First-principles data

PET-OMat-S (machine-learned potential) predicts that cubic CdSe (F-43m, no. 216) has an E_f of -0.63 eV per atom. In the lab, CdSe (hexagonal, P63mc) shows a formation enthalpy of -136 kJ/mol, or -0.705 eV/atom.
DFT-LDA predicts that MnGeCl4 (C2/m, no. 12) (remark: doubtful: it includes the strain energy of another functional's geometry) has an E_f of -0.97 eV per atom.
DFT (r2SCAN) predicts that Ni2AuSn2 (P3m1) has an E_f of -0.16 eV per atom.
DFT (PBEsol) predicts that PtFe5V2 (C222, no. 21) (remark: doubtful) has an E_f of -0.13 eV per atom.
DFT (r2SCAN) predicts that Y2O3 (R-3c, no. 167) has an E_f of -3.84 eV per atom. As measured, Y2O3 (C-type, Ia-3) has a formation enthalpy of -1905 kJ/mol.
SevenNet-0 (machine-learned potential) gives NiCu3AuZr (R3m, no. 160) an E_f of -0.31 eV per atom.
optB88-vdW gives Ti3VMoC5 (Cm) (remark: doubtful: it includes the strain energy of another functional's geometry) an E_f of -0.73 eV per atom.
hybrid DFT (HSE06) gives MoTiHf2Si2 (P21/m, no. 11) (remark: doubtful: it includes the strain energy of another functional's geometry) an E_f of -0.78 eV per atom.
DFT (r2SCAN) predicts that Cu2Ba2S3O (Fmmm, no. 69) has an E_f of -1.30 eV per atom.
DFT (r2SCAN) predicts that In3Pt2 (P-3m1, no. 164) has an E_f of -0.60 eV per atom.
DFT (r2SCAN) predicts that Ru4TiSiGe2 (Pmmm, no. 47) has an E_f of -0.53 eV per atom.
DFT (PBEsol) gives Al2CuNi3 (P4/mmm, no. 123) an E_f of -0.46 eV per atom.